1. hexagonal La$_2$O$_3$, La-site Y next to La-site Si, charge 0, spin 1/2, about Cs symmetry, nucleus: La with 7 O at 2.35 to 2.76 Å, 3.98 Å from the atom with the most spin, mean of 2 alike: r2SCAN on HSE06 geometries (remark: this charge is never the stable one; the isotropic part lacks core polarization) ¹³⁹La isotropic hyperfine coupling constant 24.0 MHz, anisotropic ¹³⁹La hyperfine coupling constant b (A∥ = a + 2b) -0.47 MHz